Computed values

Within r2SCAN with HSE06 band edges, an oxygen substitutional on arsenic in Ti$_2$Ru$_3$As$_2$ [R3m] (site 3a at 0 0 0.25) (remark: further charges may be stable) is found to have a transition level above valence band (0/-1) of 0.00 eV, a transition level below conduction band (0/-1) of 0.89 eV, a transition level above valence band (-1/-3) of 0.17 eV and a transition level below conduction band (-1/-3) of 0.72 eV.
Cd on Te's site in Mg2CdTe3 [Cc] (site 4a at 0.37 0.09 0.12) was studied in HSE06, where its transition level above valence band (+2/+1) equals 1.39 eV, its transition level below conduction band (+2/+1) equals 1.32 eV, its transition level above valence band (+1/0) equals 1.42 eV, its transition level below conduction band (+1/0) equals 1.29 eV, its transition level above valence band (0/-1) equals 2.33 eV and its transition level below conduction band (0/-1) equals 0.38 eV.
Within r2SCAN, a carbon substitutional on oxygen in β-gallium oxide [C2/m] (remark: C_O(+5) may not be converged) is found to have a transition level above valence band (+5/+4) of -0.32 eV.
The point defect F_S in kesterite-type Ag2ZnGeS4 was studied in HSE06, where its transition level above valence band (+1/-1) equals 1.56 eV and its transition level below conduction band (+1/-1) equals 0.59 eV.
A chlorine substitutional on oxygen in delafossite copper indium oxide was studied in HSE06, where its transition level above valence band (+1/0) equals 1.59 eV and its transition level below conduction band (+1/0) equals 0.10 eV.
Zirconium on the magnesium site in MgZrN$_2$ [I4$_1$/amd] was studied in HSE06 (remark: further charges may be stable), where its transition level above valence band (+2/+1) equals 1.60 eV, its transition level below conduction band (+2/+1) equals 0.00 eV, its transition level above valence band (+1/0) equals 1.60 eV and its transition level below conduction band (+1/0) equals 0.00 eV.
A nitrogen substitutional on oxygen in tellurium trioxide [R-3c] was studied in r2SCAN with HSE06 band edges, where its transition level above valence band (+3/+2) equals 1.07 eV, its transition level below conduction band (+3/+2) equals 1.86 eV, its transition level above valence band (0/-1) equals 2.85 eV and its transition level below conduction band (0/-1) equals 0.08 eV.
A carbon substitutional on oxygen complexed with an interstitial hydrogen atom in monoclinic zirconia was studied in r2SCAN (remark: C_O–H_i(+7) may not be converged; C_O–H_i(+5) may not be converged), where its transition level above valence band (+7/+5) equals 1.45 eV.